HSE06 hybrid DFT gives a rhombohedral Cd₄ZnSe₅(11-20) slab (space group R3m) (8.5 Å film) a theoretical minimum direct energy gap of 2.310 eV.

HSE06 hybrid DFT gives indium substituting for tin (In(Sn)) (6-fold site) in rhombohedral Pt₂AuSn₄ (space group R-3m) (1 in 16) a density of states N(E) averaged over approximately E_F ± 0.4 eV of 0.286 states/eV per atom.

HSE06 hybrid DFT gives manganese substituting for chromium (Mn(Cr)) in trigonal NaCrSe₂ (space group P-3m1) (1 in 9) a theoretical maximum bandgap in the neighbourhood of the Fermi energy of 1.040 eV, a theoretical energy gap between occupied and unoccupied states of 0.528 eV, a total magnetization of the cell of 28 Bohr magnetons and a highest spin magnetic moment among all atomic sites of 4.177 Bohr magnetons.

GGA-PBEsol gives Er substituting for Pd (site 1 of 2) in TiAl3-type Pd3In (space group I4/mmm) (1 in 24) a density of states N(E) averaged over approximately E_F ± 0.4 eV of 0.573 states/eV per atom, a spin polarization around the Fermi energy of -23.32 %, a total magnetization of the cell of 2.696 Bohr magnetons and a highest spin magnetic moment among all atomic sites of 2.658 Bohr magnetons.